First-principles data

formula  space group  functional  PBEsol linear thermal expansion coefficient along the c axis at 300 K [10⁻⁶/K]
RbDyO<sub>2</sub>  R-3m  PBEsol, quasi-harmonic to first order  17.7